1. adsorbed Si atom on Si-terminated IrSi(011) (MnP structure), bulk-truncated surface, most stable termination: r2SCAN + transition-state theory with r2SCAN vibrations (remark: this method missed its lab check on pure metals' adatoms; the perfect crystal would probably distort at 0 K; the crystal distorts easily, so it may depend on the cell; may not be converged with the cell's size) log10 surface mass diffusivity δD [cm³/s], stoichiometric crystal, [100] direction, 100 °C -40.7, log10 surface mass diffusivity δD [cm³/s], stoichiometric crystal, [100] direction, 300 °C -29.9, log10 surface mass diffusivity δD [cm³/s], stoichiometric crystal, [100] direction, 400 °C -26.9
2. the Ni adatom on Ni/Si-terminated fluorite NiSi2(110), ideal cut: RPBE + transition-state theory with r2SCAN vibrations (remark: the same calculation in r2SCAN missed its lab check on pure metals' adatoms; which defect holds an off-stoichiometry is unsure; a lower path may exist; this ideal face wouldn't be stable in equilibrium) log₁₀ δD (surface mass transport, cm³/s, 100 °C, across [-110], stoichiometric) -39.6, log₁₀ δD (surface mass transport, cm³/s, 300 °C, across [-110], stoichiometric) -28.3, log₁₀ δD (surface mass transport, cm³/s, 400 °C, across [-110], stoichiometric) -25.3